DFT results

Mn2Ga3Se6 (#12); r2SCAN+rVV10; magnetic moment per atom 0.0 μB per atom
ZnBe8(SeO5)(SeO4)8 (#1); r2SCAN; self-trapping energy of the hole polaron 1.41 eV; energy of the self-trapped hole level above the valence band maximum 2.89 eV
KNaCaNbAs3 (#62); r2SCAN; bulk modulus 35 GPa
Mn2FeRu5 (#123); r2SCAN; maximum on-site magnetic moment 3.39 Bohr magnetons; volume magnetization μ_0M 0.02 T; magnitude of the spin polarisation P at the Fermi energy 8 %; energy change from FM to the most stable non-FM ordering -243 meV per magnetic atom